Computed values

With r2SCAN meta-GGA, we obtain for a random substitutional alloy of Sn0.25Ti0.75S2 (space group Fd-3m) a formation enthalpy of -1.20 eV per atom.
Calculations on Bi2 Sb1 Se3 (space group P-3m1) with r2SCAN+rVV10 yield a formation enthalpy of -0.36 eV per atom.